Task: estimate the DFT-LDA result for AgMo (Cmmm).
Answer: mean atomic volume 15 Å3/atom

Q: What does MACE-MPA-0 (machine-learned potential) give for Ga3AlN3As (Amm2)?
A: The heat of formation is -0.3 eV/atom.

Q: What does LDA+U give for scacchite (manganous chloride) (remark: not the ground state)?
A: The largest single-site spin moment (m_max) is 4.599 μB.

Q: What does DFT (PBE) give for ordered Ba0.5Sr0.5O (R-3m) (+0.75% [0001]/[11-20] shear strain)?
A: The computed direct gap E_g,dir is 2.530 eV.

Q: What does DFT (PBE) give for MoO9W2 (Cmmm) (+2% biaxial strain in (010), no Poisson relaxation)?
A: The mean nearest-neighbour distance is 1.934 Å, the shortest W nearest-neighbour distance is 1.924 Å and the longest W–neighbour distance in the first coordination sphere is 1.953 Å.

Q: What does GW (G₀W₀@PBE) give for ordered Rb0.5K0.5Br0.5I0.5 (P4/mmm) ((001)-plane biaxial strain: +1.2%)?
A: The computed direct gap E_g,dir is 6.194 eV.

Q: What does PET-MAD-S 1.6 (machine-learned potential) give for Pb2Si3CGe4 (R3m)?
A: The heat of formation is 0.5 eV/atom.

Task: estimate the HSE06@PBE result for an atomically thin sheet of GeSe (germanium(II) selenide).
Answer: computed energy band gap 1.2 eV

Task: estimate the PBE+U result for InMnNb2O8 (C2/c).
Answer: computed E_CBM − E_VBM over the mesh k-points only (may exceed the true E_g, taken as 0 if below 0.1 eV) 0.79 eV

Task: estimate the DFT (PBEsol) result for a sheet of ZrSeS.
Answer: computed direct gap E_g,dir 1.298 eV

Q: What does GW (G₀W₀@PBE) give for tetragonal PbTiO3 (P4mm)?
A: The computed energy band gap is 3.2 eV.

Q: What does PET-OMat-S (machine-learned potential) give for ZrRu2 (P63/mmc)?
A: The heat of formation is -0.4 eV/atom.

Q: What does DFT (PBEsol) give for Ca2InSb (Amm2)?
A: The mean atomic volume is 29 Å3/atom.

Task: estimate the DFT (PBE) result for B2 FeRh (Pm-3m).
Answer: density ρ 9.682 g/cm3, mean nearest-neighbour distance 2.605 Å, lattice constant a 3.008 Å and average distance from the Fe site to its 8 nearest neighbors 2.605 Å
Experiment gives it a = 2.998 Å (cP2).

Task: estimate the PET-OMat-S (machine-learned potential) result for AlNaSi (P4/nmm) ((001)-plane biaxial strain: +0.75%).
Answer: E_strain 0.670 meV/atom and average in-plane stress (tensile positive) 0.671 GPa

Task: estimate the revPBE result for ordered Ga1.5Al0.5O3 (Cm) ((010)-plane biaxial strain: -0.5%).
Answer: CBM effective mass 0.27 mₑ